Q: What does LDA give for IrAsTe [Pca21] (remark: doubtful: it includes the strain energy of another functional's geometry)?
A: The heat of formation is -0.5 eV per atom.

Task: estimate the PBEsol result for CrRuIrGa [F-43m] (remark: not the ground state).
Answer: heat of formation -0.2 eV per atom

Task: estimate the PET-OMat-S (machine-learned potential) result for V2Sn3S10 [C2/m] (remark: doubtful: it includes the strain energy of another functional's geometry).
Answer: heat of formation -0.5 eV per atom

Task: estimate the MACE-MPA-0 (machine-learned potential) result for K4ZnAsP [R3m].
Answer: heat of formation -0.4 eV per atom

Q: What does LDA give for Cd4S3Te [Cm] (remark: doubtful: it includes the strain energy of another functional's geometry)?
A: The heat of formation is -0.5 eV per atom.

Task: estimate the r2SCAN result for IrRh2In3 [Cmmm].
Answer: heat of formation -0.4 eV per atom

Q: What does SevenNet-l3i5+D3(BJ) (machine-learned potential) give for wolframite-type gallium orthotantalate [P2/c]?
A: The heat of formation is -2.5 eV per atom.

Task: estimate the PBEsol result for Rh2Co8Pt [C2/m].
Answer: heat of formation 0.0 eV per atom

Q: What does PBEsol give for Co2Pt4Ni3 [C2/m]?
A: The heat of formation is 0.0 eV per atom.

Task: estimate the SOGGA11 result for beta-MgMoO4 [C2/m].
Answer: heat of formation -2.1 eV per atom
Experiment gives it a formation enthalpy of -329.9 kcal/mol (298 K).

Q: What does r2SCAN give for Hf4ZrTi3O4 [Cm]?
A: The heat of formation is -1.9 eV per atom.

Task: estimate the r2SCAN result for SrPS4 [P-1].
Answer: heat of formation -1.1 eV per atom